| Compound | Symmetry | Case | Functional | Remark | Result |
|---|---|---|---|---|---|
| splitting of surface-bound CH3CHCH3 into surface-bound CH3CCH3 and one hydrogen adatom on the silicon/titanium-terminated (131) face of C54 TiSi2 (a-axis shortest, c-axis longest) | - | - | harmonic transition-state theory on optB88-vdW//rev-vdW-DF2 | the same calculation in rev-vdW-DF2 missed its lab check on barriers | base-10 logarithm of the forward reaction rate constant in s⁻¹ at 200 °C 6.0; base-10 logarithm of the forward reaction rate constant in s⁻¹ at 300 °C 7.2; base-10 logarithm of the forward reaction rate constant in s⁻¹ at 400 °C 8.0; log10(k_rev/s⁻¹) at 300 °C, per site at unit coverages 8.6 |
| gas-phase reaction MoF6 + H2 → MoHF5 + HF | - | - | r2SCAN-D4//PBE0-D3(BJ) | not checked against measurements | ΔH(298 K) of reaction 135.1 kJ mol⁻¹ |
| SiO2/Si0.5Ge0.5(001) strained to Si | - | mean line of the regular Si atoms inside the amorphous SiO2 in a stack | r2SCAN ΔSCF on HSE06 geometries | one small model of the interface; the alloy is an ordered stand-in; the frozen core made Si's shifts 12% too large in test molecules; includes this model's interface dipole | Si 2p core-level shift with respect to the mean binding energy in the Si0.5Ge0.5 interior 4.30 eV |
| a-InGaZnO4 obtained at a quenching rate of 3 K ps⁻¹ | - | O atom (bonded to 3 Ga; 2.91 Å from the defect) at an O vacancy (charge +2; the missing O was bonded to 3 In; nearest metals In at 1.9 Å, In at 2.3 Å, In at 2.3 Å, Ga at 3.0 Å and Ga at 3.5 Å) | r²SCAN | not checked against measurements; a learned potential made the glass; without the cell's charged background, about 0.2 eV higher per unit of positive charge; with the core hole its sign may differ | ΔEB(O 1s, initial state) with respect to the pristine-film O average 0.16 eV; change in the atom's initial-state O 1s binding energy on introducing the defect 0.33 eV |
| a-HfO2 slab with 6.7 surface OH per nm² | - | inhibitor layer of hexanethiol (bound by HexSH + OH* → C6H13S* + H2O), 1.19 nm² supercell, coverage of 0.8 molecules/nm² | r2SCAN+rVV10 | one patch of a glass that a learned potential made | mean d(S-Hf) of the bonds to the surface 2.69 Å; mean Bader charge of the largest adsorbed fragment of a molecule -0.63 e; change in cell dipole moment relative to the uninhibited surface, positive with the positive end outward -0.07 e Å |
| gas-phase reaction SiHCl3 → SiCl2 + HCl | - | - | r2SCAN-D4//PBE0-D3(BJ) | - | ΔH(298 K) of reaction 243.1 kJ mol⁻¹ |
| Te-substitutional Ni in freestanding ML 2H-MoTe2 | - | - | rev-vdW-DF2 | such values missed their lab check | (+1/0) donor level above the valence band -0.18 eV; (+1/0) donor level below the conduction band 1.29 eV; position of the +1/0 defect transition level relative to E_vac -5.26 eV; (0/-1) acceptor level above the valence band 1.02 eV; (0/-1) acceptor level below the conduction band 0.09 eV; position of the 0/-1 defect transition level relative to E_vac -4.06 eV |
| O at the coherent Ir(111)/Ru(0001) interface | - | substituting for Ir on the interface plane, one solute atom per 0.77 nm², matched at 1:1 surface cells, rotated by 0°, Ru strained by 0.5% and 0.5% | r²SCAN | not checked against measurements; an idealized interface, with no sites tried inside the Ru; the solute relaxes over 1 Å off that site | E_seg relative to a substitutional site in bulk Ir (negative if bound) -0.71 eV |
| Li2MgIn | Fm-3m | - | PBEsol + Boltzmann transport with electron-phonon scattering | the same calculation in r2SCAN missed its lab check | phonon contribution to the electrical resistivity at 295 K 8.97 μΩ·cm; electron mean free path at 295 K, ρλ/ρph 12.6 nm |
| β-Si3N4(0001) with 6.0 NH2/nm² and 6.0 NH/nm² | - | band of the skeletal bend at Mo bonded to five C and N (mixed with the skeletal bend at C bonded to Mo and O; 2 modes per cell) at the reacting site after the step Mo(CO)6 → Mo(CO)5* + CO, 1.5 nm² per periodic cell | r2SCAN+rVV10 | such values missed their lab check in r2SCAN+rVV10; the product may have lower forms | harmonic vibrational frequency (intensity-weighted average) 645 cm-1; ν̃_harm with H replaced by ²H 646 cm-1 |
| C | Fd-3m | Be on a lattice site | DD-RSH-CAM | - | distance between Be and its nearest neighbor C in the +1 charge state 1.69 Å; displacement of Be from the lattice site in charge state +1 0.01 Å; distance between Be and its nearest neighbor C in the 0 charge state 1.63 Å; displacement of Be from the lattice site in charge state 0 0.06 Å; distance between Be and its nearest neighbor C in the -1 charge state 1.62 Å; displacement of Be from the lattice site in charge state -1 0.06 Å |
| bare α-Al2O3(1-102) | - | recoil ejection of O from the surface, outermost O atom with 3 O-Al bonds to the surface, 11.69 eV recoil along the outward surface normal, 1.22 nm² cell, 0 K, single trajectory | r2SCAN molecular dynamics | - | ΔE_pot at 58.03 fs 10.11 eV; ΔE_pot at 73.91 fs 10.13 eV |
| Pt(111) with 0.9 F per nm² on its terrace | - | etch step *PtF + *F → PtF2(g) (the Pt is an adatom, and takes F from the terrace), 1.07 nm² cell | RPBE//r2SCAN+rVV10 | not checked against measurements; its electronic state is in doubt; the product is barely a minimum | reverse activation barrier relative to the adsorbed products 0.09 eV |
| gas-phase reaction InCl(NMe2)2 → InCl(NMe2) + NMe2 | - | - | PBE0-D3(BJ) | a structure keeps a stray imaginary mode | d_reactant(In-N), leaving ligand 1.996 Å; sum of Wiberg-Mayer bond orders to the leaving ligand 0.91; relaxed force constant of the bond that breaks 315 N/m; net Bader charge on the leaving group in the reactant -0.49 e; unrelaxed electronic dissociation energy 229 kJ mol⁻¹ |
| a-In-Ga-Zn-O (In:Ga:Zn = 2:1:3) containing an F_i defect | - | at a site where it rests at charge -1 as a fluoride ion, with F bonded to Zn at 1.99 Å, Zn at 2.00 Å, Zn at 2.34 Å, Zn at 2.36 Å, Fermi level at the conduction band minimum, against ½F2 | DD-PBE0 | a learned potential made the glass; not checked against measurements; one site in one model; includes a lasting rearrangement of the glass | E^f (q = -1) -3.10 eV |
| half-Heusler MgPdSb | F-43m | - | TASK | not checked against measurements | ρ₀λ figure of merit in the constant-mean-free-path approximation 11.5 ×10⁻¹⁶ Ω m² |